DFT results

With r2SCAN meta-GGA, we obtain for the Ca-Y-Ag-Al compound Ca2YAg2Al7 (space group R-3m, #166) a main component Vzz of the EFG tensor at Ag of -3.25 ×10²¹ V/m² and an Ag quadrupolar asymmetry parameter ηQ of 0.00.
With r²SCAN+rVV10, we obtain for francium potassium tantalum telluride (FrK2TaTe4) (space group I-42m, #121) a main component Vzz of the EFG tensor at Fr of -20.1 ×10²¹ V/m², a Fr quadrupolar asymmetry parameter ηQ of 0.00, a main component Vzz of the EFG tensor at K of -2.28 ×10²¹ V/m², a K quadrupolar asymmetry parameter ηQ of 0.31, a magnitude of e²qQ/h at the K site of 3.32 MHz and a max. NQR freq. (K) of 1.69 MHz.
With r²SCAN+rVV10, we obtain for KTlSiS3 (space group C2/m, #12) a main component Vzz of the EFG tensor at K of 1.26 ×10²¹ V/m², a K quadrupolar asymmetry parameter ηQ of 0.27, a magnitude of e²qQ/h at the K site of 1.83 MHz, a max. NQR freq. (K) of 0.928 MHz, a main component Vzz of the EFG tensor at Tl of -10.2 ×10²¹ V/m² and a Tl quadrupolar asymmetry parameter ηQ of 0.20.
With r2SCAN meta-GGA, we obtain for barium praseodymium iron sulfide (BaPr2FeS5) (space group I4/mcm, #140) a main component Vzz of the EFG tensor at Ba of -3.95 ×10²¹ V/m², a Ba quadrupolar asymmetry parameter ηQ of 0.00, a magnitude of e²qQ/h at the Ba site of 22.5 MHz, a max. NQR freq. (Ba) of 11.3 MHz, a main component Vzz of the EFG tensor at Fe of -4.22 ×10²¹ V/m² and a Fe quadrupolar asymmetry parameter ηQ of 0.00.